First-principles data

When an O atom (neighbours Ga at 1.84 Å (which has 4 O), Ga at 1.88 Å (4 O), In at 2.25 Å (4 O)) in low-density amorphous InGaZnO4 (4.75 g/cm³) (pristine, quenched model 3, 1 eV broadening, energies calibrated against the measured ZnO peak) is calculated with r2SCAN with half a core hole (remark: not checked against measurements; a learned potential made the glass), the O K-edge σ_abs at peak 1 of 2 is 1.30 Mb and the cross section at the 2nd of 2 maxima in the O K-edge NEXAFS is 1.26 Mb.